{"compound": "Y3In2Al3N8", "space_group": "Cm", "method": "GGA-PBEsol", "mean electronic relative permittivity": 8.602}
{"compound": "rhombohedral lithium niobate", "space_group": "R3c", "experiment": "electronic permittivity 4.5 (single crystal, at 1060 nm, square of refractive index at 1.06 um), refractive index 2.15 (at 1300 nm), size of the birefringence 0.09 (single crystal, at 589 nm)", "method": "GGA-PBE", "mean electronic relative permittivity": 5.270, "long-wavelength refractive index (mean over directions)": 2.296, "birefringence (extraordinary less ordinary index)": -0.063}
{"compound": "HfZr2TiO8", "space_group": "I-42m", "method": "GGA-PBEsol", "mean electronic relative permittivity": 5.680, "long-wavelength refractive index (mean over directions)": 2.383, "birefringence (extraordinary less ordinary index)": -0.148}
{"compound": "ordered AgBr0.25Cl0.75", "space_group": "Pm-3m", "method": "GGA-PBE", "mean electronic relative permittivity": 5.207, "long-wavelength refractive index (mean over directions)": 2.282, "birefringence (extraordinary less ordinary index)": 0.000}
{"compound": "Al4PSb2As", "space_group": "I-4", "method": "GGA-PBEsol", "remark": "doubtful", "mean electronic relative permittivity": 10.74, "long-wavelength refractive index (mean over directions)": 3.278}
{"compound": "Al2O3 (aluminum oxide)", "space_group": "R3m", "experiment": "Al2O3 (phase not stated): electronic permittivity 3.1 (from n squared), size of the birefringence 0.008; Al2O3 (sapphire, R-3c): refractive index 1.768 (single crystal, at 589.29 nm, 298 K)", "method": "GGA-PBEsol", "mean electronic relative permittivity": 3.294, "long-wavelength refractive index (mean over directions)": 1.815, "birefringence (extraordinary less ordinary index)": -0.037}
{"compound": "ordered CsBr0.5Cl0.5", "space_group": "P4/mmm", "method": "GGA-PBE", "mean electronic relative permittivity": 3.023, "long-wavelength refractive index (mean over directions)": 1.739, "birefringence (extraordinary less ordinary index)": 0.003}
{"compound": "Sn2GeSiO8", "space_group": "C2", "method": "GGA-PBEsol", "mean electronic relative permittivity": 3.092, "long-wavelength refractive index (mean over directions)": 1.758}
{"compound": "zinc-blende ZnS", "space_group": "F-43m", "experiment": "electronic permittivity 5.07 (zincblende)", "method": "r²SCAN", "mean electronic relative permittivity": 5.432}
{"compound": "MgCd2ZnTe4", "space_group": "I-4", "method": "r²SCAN+D3(BJ)", "mean electronic relative permittivity": 6.800, "long-wavelength refractive index (mean over directions)": 2.608}
{"compound": "MgZnSe2", "space_group": "P3m1", "method": "GGA-PBEsol", "mean electronic relative permittivity": 5.981, "long-wavelength refractive index (mean over directions)": 2.446}
{"compound": "CaPbZrTiO6", "space_group": "Pm", "method": "GGA-PBEsol", "mean electronic relative permittivity": 5.475}